First-principles data

Task: estimate the vdW-DF result for BrCl in Cmcm.
Answer: average volume per atom 33.3 Å³ per atom

Q: What does r2SCAN give for Hf3RhAu2Al3 in P-62m?
A: The average volume per atom is 17.6 Å³ per atom.

Task: estimate the SevenNet-l3i5 (machine-learned potential) result for tetragonal intermetallic TiAg4 in #87.
Answer: average volume per atom 17.6 Å³ per atom

Q: What does MACE-MPA-0 (machine-learned potential) give for monoclinic Ga3PAs2 in #5?
A: The average volume per atom is 22.6 Å³ per atom.

Task: estimate the PBEsol result for Ca3Mg6Sb2PAs3 in P31m.
Answer: average volume per atom 24.2 Å³ per atom

Task: estimate the r2SCAN result for trigonal molybdenum manganese gallium carbide MoMnGaC in #164.
Answer: average volume per atom 12.3 Å³ per atom

Q: What does r2SCAN give for rhombohedral Mo4CoGaSe2S6 in #160?
A: The average volume per atom is 18.1 Å³ per atom.

Task: estimate the r2SCAN result for triclinic Pb3Te2Br2 in #2.
Answer: average volume per atom 38.3 Å³ per atom

Q: What does SCAN give for zinc-blende magnesium selenide?
A: The average volume per atom is 26.2 Å³ per atom.

Task: estimate the PET-OMAD-S (machine-learned potential) result for tetragonal intermetallic BaScZn2 in #123.
Answer: average volume per atom 23.7 Å³ per atom

Q: What does PBEsol give for Pb2In3GaO8 in R-3m?
A: The average volume per atom is 14.4 Å³ per atom.

Task: estimate the HSE06 result for tetragonal indium monoxide in #139.
Answer: average volume per atom 18.2 Å³ per atom

Task: estimate the r2SCAN+rVV10 result for Cs3CrF6 in Fm-3m.
Answer: average volume per atom 20.3 Å³ per atom

Q: What does MACE-MPA-0 (machine-learned potential) give for orthorhombic Ag3PSe4 in #31?
A: The average volume per atom is 25.8 Å³ per atom.

Q: What does HSE12s give for monoclinic intermetallic Fe5Pd in #10?
A: The average volume per atom is 14.1 Å³ per atom.

Q: What does PBEsol give for monoclinic intermetallic PdIn in #12?
A: The average volume per atom is 18.3 Å³ per atom.

Task: estimate the MACE-MPA-0 (machine-learned potential) result for orthorhombic barium copper oxide Ba3Cu2O5 in #71.
Answer: average volume per atom 16.8 Å³ per atom

Q: What does r2SCAN give for tetragonal magnesium indium nitride Mg4In2N in #141?
A: The average volume per atom is 18.2 Å³ per atom.

Q: What does LDA give for tetragonal ordered MgS0.75Te0.125Se0.125 in #121?
A: The average volume per atom is 23.9 Å³ per atom.

Task: estimate the r2SCAN result for monoclinic scandium manganese gallium carbide Sc2Mn2Ga2C in #12.
Answer: average volume per atom 14.4 Å³ per atom

Q: What does r2SCAN+D3(BJ) give for AgAuSnTiTe4 in C2?
A: The average volume per atom is 32.4 Å³ per atom.

Task: estimate the r2SCAN result for tetragonal LaRhNiSnAs in #129.
Answer: average volume per atom 19.3 Å³ per atom

Q: What does PET-OMAD-S (machine-learned potential) give for monoclinic intermetallic Ba8AuIn2 in #12?
A: The average volume per atom is 41.8 Å³ per atom.

Q: What does r2SCAN give for Cd4SnSe5 in I4/mmm?
A: The average volume per atom is 23.8 Å³ per atom.